Calculated properties

crystal & space group & system & method & result \\
\hline
SnGe3Si2N8 & Pm & - & GGA-PBE & lowest zone-center optical phonon frequency (negative if imaginary) 91.45 cm-1 \\
CdMn2GeO6 & P-3m1 & on the lattice of CdMn2SiO6 & optB88-vdW & calculated bandgap 0.0 eV \\